DFT results

Crystal & Space group & System & Method & Remark & Result \\
\hline
Al2 In1 P3 & R3, No. 146 & Ge substituting for Al (site 1 of 2), on 1 of 16 sublattice sites & LDA & doubtful & net spin moment of the cell 0.244 μB; largest spin moment on one atom 0.051 μB \\
C6 Fe1 Mn2 N6 & P$\bar{3}$1m, No. 162 & neutral vacancy on the N sublattice, 30-atom simulation cell & r²SCAN & - & net spin moment of the cell 3 μB; largest spin moment on one atom 4.448 μB \\
ilmenite NiTiO$_3$ & R$\bar{3}$, No. 148 & Nb substituting for Ti, on 1 of 8 sublattice sites & GGA-PBEsol & not the ground state & net spin moment of the cell 15 μB; largest spin moment on one atom 1.470 μB \\
Sb4 U3 & I$\bar{4}$3d, No. 220 & Ta substituting for U, on 1 of 12 sublattice sites & MS-PBEl & doubtful: the cell isn't fully relaxed & net spin moment of the cell 24.5 μB; largest spin moment on one atom 2.207 μB \\
ordered Ga$_{0.75}$Al$_{0.25}$Se & P3m1, No. 156 & As substituting for Se (site 5 of 8), on 1 of 24 sublattice sites & r²SCAN & doubtful & net spin moment of the cell 0.125 μB; largest spin moment on one atom 0.035 μB \\
Br1 O4 Rb1 & Pnma, No. 62 & neutral H at an interstitial site, 48-atom simulation cell & r²SCAN+rVV10 & - & net spin moment of the cell 1 μB; largest spin moment on one atom 0.538 μB \\
Cs1 Cu1 Na2 O2 & I4/mmm, No. 139 & neutral vacancy on the Na sublattice, 30-atom simulation cell & r²SCAN & - & net spin moment of the cell 1 μB; largest spin moment on one atom 0.100 μB \\
Rb2PdSSe & Imm2 & neutral Pd vacancy, 35-atom cell & r²SCAN & doubtful: the run may have ended in a false, metastable or unconverged electronic or spin state & net spin moment of the cell 2 μB \\